Task: estimate the the Boltzmann equation for a metal (r2SCAN, scaled by Ziman's formula, with PBEsol's spin-orbit correction) result for monoclinic C4 Ta2 Ti3 [C2/m].
Answer: resistivity due to phonon scattering at 77 K, calculated with Ziman's formula 3.23 μΩ cm

Task: estimate the the Boltzmann equation for a metal (r2SCAN, scaled by Ziman's formula, with PBEsol's spin-orbit correction) result for Hf2GaN [P63/mmc].
Answer: resistivity due to phonon scattering at 77 K, calculated with Ziman's formula 4.21 μΩ cm

Q: What does the Boltzmann equation for a metal (r2SCAN, scaled by Ziman's formula, with PBEsol's spin-orbit correction) give for trigonal C3 Hf2 Zr1 [P-3m1]?
A: The resistivity due to phonon scattering at 77 K, calculated with Ziman's formula is 0.98 μΩ cm.

Q: What does the Boltzmann equation for a metal (r2SCAN, scaled by Ziman's formula, with PBEsol's spin-orbit correction) give for orthorhombic Nb1 Ta1 W1 [Fmm2]?
A: The resistivity due to phonon scattering at 77 K, calculated with Ziman's formula is 1.81 μΩ cm.

Q: What does the Boltzmann equation for a metal (r2SCAN, scaled by Ziman's formula, with PBEsol's spin-orbit correction) give for tetragonal Hf1 N1 Ta1 [P4/nmm]?
A: The resistivity due to phonon scattering at 77 K, calculated with Ziman's formula is 4.23 μΩ cm.

Q: What does the Boltzmann equation for a metal (r2SCAN, scaled by Ziman's formula, with PBEsol's spin-orbit correction) give for orthorhombic Mo1 Ta2 Ti1 [Immm]?
A: The resistivity due to phonon scattering at 77 K, calculated with Ziman's formula is 3.67 μΩ cm.

Q: What does the Boltzmann equation for a metal (r2SCAN, scaled by Ziman's formula, with PBEsol's spin-orbit correction) give for Cu2HfIn [Fm-3m]?
A: The resistivity due to phonon scattering at 77 K, calculated with Ziman's formula is 2.57 μΩ cm.

Q: What does the Boltzmann equation for a metal (r2SCAN, scaled by Ziman's formula, with PBEsol's spin-orbit correction) give for AuCu3-type YPt3?
A: The resistivity due to phonon scattering at 77 K, calculated with Ziman's formula is 3.48 μΩ cm.

Task: estimate the the Boltzmann equation for a metal (r2SCAN, scaled by Ziman's formula, with PBEsol's spin-orbit correction) result for CsCl-type OsAl.
Answer: resistivity due to phonon scattering at 77 K, calculated with Ziman's formula 1.35 μΩ cm

Task: estimate the the Boltzmann equation for a metal (r2SCAN, scaled by Ziman's formula, with PBEsol's spin-orbit correction) result for rhombohedral C2 Hf1 Nb1 [R-3m].
Answer: resistivity due to phonon scattering at 77 K, calculated with Ziman's formula 2.20 μΩ cm